Calculations on Ga2AlP2Bi [I-4m2] with r²SCAN (remark: doubtful: the gap is so narrow that the bands may be inverted) yield an electron effective mass m* of 0.05 m0.